First-principles data

With vdW-DF2, we obtain for a (100)-cut slab of MnCo4Ni4 (~11 Å thick, indexed on the ordered crystal's axes, outermost Ni replaced by Pd) a total magnetic moment per atom of 1.27 μ_B/atom.
With DFT (LDA), we obtain for the CrTaC2(110) surface in No. 123 (6.5 Å thick layer) (remark: doubtful: it includes the strain energy of another functional's geometry) a surface energy σ of 1.70 J m-2.
With r²SCAN+D3(BJ), we obtain for the neutral Se vacancy (site 4 of 6) in HfPt3S2Se6 in No. 8 (24-atom supercell) a calculated electronic gap between occupied and empty levels of 0.000 eV.
With vdW-DF-cx, we obtain for a Ca substitutional on Ba in BaNiO3 in No. 186 (1 of 6 replaced) a calculated max. energy gap near EF of 1.078 eV and a calculated electronic gap between occupied and empty levels of 1.078 eV.
With DFT-PBEsol, we obtain for the neutral O vacancy in LuCu2O4 in No. 88 (28-atom supercell) a mean density of states in a window of roughly ±0.4 eV centred on EF of 0.393 states/eV per atom, a spin polarization near the Fermi level of 18.31 %, a cell spin magnetic moment of 3.084 Bohr magnetons and a maximum site-projected spin moment of 0.321 Bohr magnetons.
With r²SCAN+rVV10, we obtain for the Zr2AlN(11-20) surface in No. 166 (8.0 Å thick layer) a vacuum work function of 3.32 eV.
With DFT-r2SCAN, we obtain for the neutral N vacancy (site 2 of 4) in Ti5NbC2N4 in No. 156 (48-atom supercell) an average nearest-neighbor outward relaxation at the defect site of 0.006 angstrom and a maximum change in position of a host atom of 0.051 angstrom.
With DFT (LDA), we obtain for Bi substituting for Sn (4-fold site) in Ca2Rh4GaSn3 in C222 (1 in 9) a mean density of states in a window of roughly ±0.4 eV centred on EF of 0.511 states/eV per atom.
With DFT-PBEsol, we obtain for Ni5Si in C2/m an atomic volume of 10.4 Å^3/atom.
With DFT-PBEsol, we obtain for MoPt6Ni5 in No. 71 a softest optical mode frequency at q = 0 (negative if unstable) of 84.09 1/cm.
Calculations on F substituting for O (site 2 of 4) in ZrVO4 in C2/m (12.5% F) with PBEsol+SOC yield a cell spin magnetic moment of 2.999 Bohr magnetons, a maximum site-projected spin moment of 1.790 Bohr magnetons and a maximum absolute local orbital moment of 0.075 Bohr magnetons.
With r²SCAN+D3(BJ), we obtain for Te2BiAsCl2 in No. 8 an atomic volume of 30.3 Å^3/atom.